Simulation summary

We ran DFT-LDA on LuK3Br6 (R3, #146) (remark: doubtful) and found that its directionally averaged hole effective mass (harmonic mean) is 1.276 mₑ. When HgLiCsTe2 (Cmme, #67) is calculated with DFT (PBEsol) (remark: doubtful), the directionally averaged hole effective mass (harmonic mean) is 1.094 mₑ. When B5P2AsSb2 (R3m, #160) is calculated with DFT-LDA, the directionally averaged hole effective mass (harmonic mean) is 0.256 mₑ. When Al2BaPo4 (I422, #97) is calculated with r2SCAN+rVV10, the directionally averaged hole effective mass (harmonic mean) is 0.246 mₑ. When PTeS2 (P1) is calculated with optB86b-vdW, the directionally averaged hole effective mass (harmonic mean) is 1.044 mₑ. We ran WC on AuBa2P (Fm-3m, #225) and found that its directionally averaged hole effective mass (harmonic mean) is 0.234 mₑ. We ran r2SCAN+SOC on AgCsC2 (P4/mmm, #123) (remark: doubtful) and found that its directionally averaged hole effective mass (harmonic mean) is 0.954 mₑ. When BiLiF6 (P312, #149) is calculated with MVS (remark: doubtful), the directionally averaged hole effective mass (harmonic mean) is 4.416 mₑ.